Compound	Space group	System	Functional	Result
WMo2S6	-	sheet, +3.6% biaxial strain in its plane	RPBE+SOC	ionization potential (IP) 5.6 eV
monoclinic TaNSe	C2/m, #12	-	r²SCAN	effective mass of electrons 0.80 m0
trigonal SnTaSe4	P-3m1, #164	+3% biaxial strain in the (0001) plane	optB88-vdW	atomic volume 26 A^3/atom
Hf3S4Se2	-	2D form, +0.5% uniaxial strain in its plane, at right angles to a shortest lattice vector	GGA-PBE	ionization potential (IP) 6.0 eV